* amorphous SiO2 with 4.1 OH per nm², (benzene)(1,3-cyclohexadiene)ruthenium adsorbed on a full inhibitor layer of bis(dimethylamino)dimethylsilane (bound by SiMe2(NMe2)2 + H* → SiC4H12N* + C2H7N; 2.1 per nm²), 1.45 nm² cell: transition-state theory on r²SCAN+rVV10 (remark: not checked against measurements; one patch of a glass that a learned potential made; the slab has a lower form; with estimated vibrations) Arrhenius E$_a$ for molecular desorption at 250 °C 0.65 eV, log10 of the pre-exponential factor for molecular desorption in s⁻¹ at 250 °C 17.9, log10(k$_{des}$/s⁻¹) for molecular desorption at 150 °C 10.1, log10(k$_{des}$/s⁻¹) for molecular desorption at 250 °C 11.6, log10(k$_{des}$/s⁻¹) for molecular desorption at 350 °C 12.6
* clean tungsten (110) surface, HfCl4 adsorbed on a full inhibitor layer of hexafluoroacetylacetone (enol) (bound by Hhfac → C5HO2F6* + ½ H2; 2.0 per nm²), less one molecule per cell,, lateral cell area: 1.48 nm²: transition-state theory on rev-vdW-DF2//r²SCAN+rVV10 (remark: not checked against measurements; with estimated vibrations) Arrhenius E$_a$ for molecular desorption at 250 °C 1.98 eV, log10(k$_{des}$/s⁻¹) for molecular desorption at 150 °C -5.2, log10(k$_{des}$/s⁻¹) for molecular desorption at 250 °C -0.7, log10(k$_{des}$/s⁻¹) for molecular desorption at 350 °C 2.3
* clean ruthenium (0001) surface, HfCl4 adsorbed, lateral cell area: 1.01 nm²: transition-state theory on optB88-vdW//r²SCAN+rVV10 (remark: not checked against measurements) Arrhenius E$_a$ for molecular desorption at 250 °C 2.27 eV, log10(k$_{des}$/s⁻¹) for molecular desorption at 150 °C -9.9, log10(k$_{des}$/s⁻¹) for molecular desorption at 250 °C -4.7, log10(k$_{des}$/s⁻¹) for molecular desorption at 350 °C -1.2, log10(k$_{des}$/s⁻¹) for molecular desorption at 450 °C 1.3
* amorphous Si$_3$N$_4$ film surface with NH$_2$ and NH site densities of 4.3 and 4.3 nm⁻², respectively, HfCl4 adsorbed on a full inhibitor layer of butanal (bound by butanal → C4H8O*; 0.9 per nm²), lateral cell area: 1.16 nm²: transition-state theory on rev-vdW-DF2//r²SCAN+rVV10 (remark: not checked against measurements; one patch of a glass that a learned potential made; the slab has a lower form; with estimated vibrations) Arrhenius E$_a$ for molecular desorption at 250 °C 1.64 eV, log10(k$_{des}$/s⁻¹) for molecular desorption at 150 °C -0.8, log10(k$_{des}$/s⁻¹) for molecular desorption at 250 °C 3.0, log10(k$_{des}$/s⁻¹) for molecular desorption at 350 °C 5.5